First-principles data

| Crystal | Space group | Method | Result |
|---|---|---|---|
| Au<sub>4</sub>MgLa<sub>2</sub>Ge<sub>3</sub> | P-4m2 | DFT-r2SCAN | absolute value of the nuclear quadrupole coupling constant of magnesium 3.97 MHz; highest NQR transition frequency for Mg 1.19 MHz |
| SnGaBaH | P3m1 | DFT-r2SCAN | absolute value of the nuclear quadrupole coupling constant of gallium 10.4 MHz; highest NQR transition frequency for Ga 5.18 MHz; electric field gradient (EFG) V<sub>zz</sub> at tin nuclei -15.7 ×10²¹ V/m²; asymmetry parameter η of the Sn EFG tensor 0.00; electric field gradient (EFG) V<sub>zz</sub> at hydrogen nuclei 0.45 ×10²¹ V/m²; asymmetry parameter η of the H EFG tensor 0.00 |
| Al<sub>3</sub>PdSc<sub>2</sub> | R-3m | DFT-r2SCAN | absolute value of the nuclear quadrupole coupling constant of palladium 41.0 MHz; highest NQR transition frequency for Pd 12.3 MHz; electric field gradient (EFG) V<sub>zz</sub> at aluminum nuclei -0.95 ×10²¹ V/m²; asymmetry parameter η of the Al EFG tensor 0.77; absolute value of the nuclear quadrupole coupling constant of aluminum 3.36 MHz; highest NQR transition frequency for Al 0.924 MHz |
| Na<sub>2</sub>ZnC<sub>2</sub>O<sub>6</sub> | R-3 | DFT-r2SCAN | absolute value of the nuclear quadrupole coupling constant of oxygen 7.96 MHz; highest NQR transition frequency for O 2.11 MHz |
| CeKCsF<sub>6</sub> | P-31c | DFT-r2SCAN | absolute value of the nuclear quadrupole coupling constant of potassium 2.42 MHz; highest NQR transition frequency for K 1.21 MHz; electric field gradient (EFG) V<sub>zz</sub> at cerium nuclei 10.1 ×10²¹ V/m²; asymmetry parameter η of the Ce EFG tensor 0.00; electric field gradient (EFG) V<sub>zz</sub> at fluorine nuclei 2.24 ×10²¹ V/m²; asymmetry parameter η of the F EFG tensor 0.05 |
| PdHfSi | P-62m | DFT-r2SCAN | absolute value of the nuclear quadrupole coupling constant of palladium 43.8 MHz; highest NQR transition frequency for Pd 11.6 MHz |
| In<sub>8</sub>Ni<sub>2</sub>BaO<sub>15</sub> | Cmc2<sub>1</sub> | r2SCAN+U | absolute value of the nuclear quadrupole coupling constant of nickel 5.46 MHz; highest NQR transition frequency for Ni 3.01 MHz |
| lintisite (Na<sub>3</sub>LiTi<sub>2</sub>Si<sub>4</sub>O<sub>14</sub>·2H<sub>2</sub>O) | - | DFT-r2SCAN | absolute value of the nuclear quadrupole coupling constant of titanium 14.4 MHz; highest NQR transition frequency for Ti 2.79 MHz |
| LaAuZn | P63/mmc | DFT-r2SCAN | absolute value of the nuclear quadrupole coupling constant of zinc 31.1 MHz; highest NQR transition frequency for Zn 9.34 MHz |
| TiZn3Ga3 | R-3m | DFT-r2SCAN | absolute value of the nuclear quadrupole coupling constant of zinc 23.1 MHz; highest NQR transition frequency for Zn 6.64 MHz; electric field gradient (EFG) V<sub>zz</sub> at gallium nuclei -11.0 ×10²¹ V/m²; asymmetry parameter η of the Ga EFG tensor 0.28; absolute value of the nuclear quadrupole coupling constant of gallium 45.5 MHz; highest NQR transition frequency for Ga 23.1 MHz |
| CuY<sub>2</sub>FrS<sub>4</sub> | Cmcm | DFT-r2SCAN | absolute value of the nuclear quadrupole coupling constant of copper 18.0 MHz; highest NQR transition frequency for Cu 9.12 MHz |
| Zn<sub>2</sub>CuPt | Pmmn | DFT-r2SCAN | absolute value of the nuclear quadrupole coupling constant of zinc 5.71 MHz; highest NQR transition frequency for Zn 1.65 MHz |
| Au<sub>3</sub>MgLa<sub>2</sub>Ge<sub>4</sub> | P-4m2 | DFT-r2SCAN | absolute value of the nuclear quadrupole coupling constant of magnesium 4.86 MHz; highest NQR transition frequency for Mg 1.46 MHz |
| MnZrTe3 | P21/m | r2SCAN+rVV10 | absolute value of the nuclear quadrupole coupling constant of zirconium 22.3 MHz; highest NQR transition frequency for Zr 6.32 MHz |
| Ni<sub>9</sub>V<sub>2</sub>Sb | P4/mmm | DFT-r2SCAN | absolute value of the nuclear quadrupole coupling constant of antimony 56.1 MHz; highest NQR transition frequency for Sb 16.8 MHz |
| Pd<sub>6</sub>Gd<sub>2</sub>Si | R-3m | DFT-r2SCAN | absolute value of the nuclear quadrupole coupling constant of palladium 133 MHz; highest NQR transition frequency for Pd 36.7 MHz; electric field gradient (EFG) V<sub>zz</sub> at silicon nuclei -3.08 ×10²¹ V/m²; asymmetry parameter η of the Si EFG tensor 0.00 |
| Al<sub>3</sub>CrZr<sub>3</sub>Ge<sub>2</sub> | P-62m | DFT-r2SCAN | absolute value of the nuclear quadrupole coupling constant of chromium 3.50 MHz; highest NQR transition frequency for Cr 1.75 MHz; electric field gradient (EFG) V<sub>zz</sub> at aluminum nuclei -2.38 ×10²¹ V/m²; asymmetry parameter η of the Al EFG tensor 0.37; absolute value of the nuclear quadrupole coupling constant of aluminum 8.44 MHz; highest NQR transition frequency for Al 2.47 MHz |
| Zr<sub>3</sub>CrTe<sub>8</sub> | R-3m | r2SCAN+rVV10 | absolute value of the nuclear quadrupole coupling constant of zirconium 17.3 MHz; highest NQR transition frequency for Zr 5.16 MHz |
| Co3NiAs12 | R-3 | DFT-r2SCAN | absolute value of the nuclear quadrupole coupling constant of nickel 7.50 MHz; highest NQR transition frequency for Ni 3.75 MHz |
| RhMg<sub>2</sub>Ba | Cmcm | DFT-r2SCAN | absolute value of the nuclear quadrupole coupling constant of magnesium 8.11 MHz; highest NQR transition frequency for Mg 2.40 MHz; electric field gradient (EFG) V<sub>zz</sub> at rhodium nuclei 3.90 ×10²¹ V/m²; asymmetry parameter η of the Rh EFG tensor 0.49 |
| Cu<sub>2</sub>GdLaO<sub>2</sub>Se<sub>2</sub> | P4mm | DFT-r2SCAN | absolute value of the nuclear quadrupole coupling constant of gadolinium 509 MHz; highest NQR transition frequency for Gd 255 MHz; electric field gradient (EFG) V<sub>zz</sub> at copper nuclei 0.59 ×10²¹ V/m²; asymmetry parameter η of the Cu EFG tensor 0.46; absolute value of the nuclear quadrupole coupling constant of copper 3.14 MHz; highest NQR transition frequency for Cu 1.62 MHz |
| Pd<sub>6</sub>Mn<sub>2</sub>B | P4/mmm | DFT-r2SCAN | absolute value of the nuclear quadrupole coupling constant of boron 0.302 MHz; highest NQR transition frequency for B 0.151 MHz |
| K<sub>2</sub>GeBr<sub>4</sub> | Fdd2 | r2SCAN+rVV10 | absolute value of the nuclear quadrupole coupling constant of germanium 38.7 MHz; highest NQR transition frequency for Ge 6.24 MHz |
| Ir<sub>2</sub>CrNa<sub>2</sub>S<sub>6</sub> | C2/m | DFT-r2SCAN | absolute value of the nuclear quadrupole coupling constant of chromium 5.62 MHz; highest NQR transition frequency for Cr 2.99 MHz |
| BiBaAs | P2<sub>1</sub>/m | r2SCAN+rVV10 | absolute value of the nuclear quadrupole coupling constant of bismuth 861 MHz; highest NQR transition frequency for Bi 143 MHz; electric field gradient (EFG) V<sub>zz</sub> at arsenic nuclei 26.3 ×10²¹ V/m²; asymmetry parameter η of the As EFG tensor 0.47; absolute value of the nuclear quadrupole coupling constant of arsenic 198 MHz; highest NQR transition frequency for As 102 MHz |
| InV<sub>6</sub>Sb | Pm-3 | DFT-r2SCAN | absolute value of the nuclear quadrupole coupling constant of indium 45.6 MHz; highest NQR transition frequency for In 7.61 MHz; electric field gradient (EFG) V<sub>zz</sub> at antimony nuclei 3.17 ×10²¹ V/m²; asymmetry parameter η of the Sb EFG tensor 0.00; absolute value of the nuclear quadrupole coupling constant of antimony 41.6 MHz; highest NQR transition frequency for Sb 12.5 MHz |
| Pd<sub>3</sub>TiCa<sub>2</sub>As<sub>4</sub> | P-4m2 | DFT-r2SCAN | absolute value of the nuclear quadrupole coupling constant of titanium 9.77 MHz; highest NQR transition frequency for Ti 2.09 MHz |
| MnKRbBr<sub>4</sub> | P2<sub>1</sub>/m | r2SCAN+U+rVV10 | absolute value of the nuclear quadrupole coupling constant of potassium 1.25 MHz; highest NQR transition frequency for K 0.692 MHz; electric field gradient (EFG) V<sub>zz</sub> at manganese nuclei 1.13 ×10²¹ V/m²; asymmetry parameter η of the Mn EFG tensor 0.30; absolute value of the nuclear quadrupole coupling constant of manganese 9.02 MHz; highest NQR transition frequency for Mn 2.66 MHz |
| BaMgGa3 | Cmcm | DFT-r2SCAN | absolute value of the nuclear quadrupole coupling constant of magnesium 7.81 MHz; highest NQR transition frequency for Mg 2.19 MHz |
| SnGaBiO<sub>5</sub> | C2/c | DFT-r2SCAN | absolute value of the nuclear quadrupole coupling constant of gallium 12.8 MHz; highest NQR transition frequency for Ga 6.50 MHz; electric field gradient (EFG) V<sub>zz</sub> at tin nuclei 11.8 ×10²¹ V/m²; asymmetry parameter η of the Sn EFG tensor 0.37 |
| Nb<sub>2</sub>TiSb | Ama2 | DFT-r2SCAN | absolute value of the nuclear quadrupole coupling constant of antimony 8.77 MHz; highest NQR transition frequency for Sb 2.57 MHz |
| CsAsSe<sub>3</sub> | P2<sub>1</sub> | r2SCAN+rVV10 | absolute value of the nuclear quadrupole coupling constant of arsenic 153 MHz; highest NQR transition frequency for As 77.8 MHz |